{"compound": "adsorbate-free Mo(110)", "system": "surface Mo atom (bonded to 10 Mo, and to C and Co of the adsorbate; 0.1 Å above the adsorbate-free surface's top heavy atom; one of 2 alike) beside intact adsorbed CoCp2, coverage 0.89 per nm²", "method": "r2SCAN on r2SCAN+rVV10 geometries", "remark": "partly dissociated, with a bond stretched by over 18%", "Bader charge of Mo (ground state) [e]": 0.18, "Bader charge of Mo (with the core hole, counting its charge) [e]": -0.28, "range of the initial-state Mo 3d5/2 shifts over the like atoms (highest less lowest) [eV]": 0.22}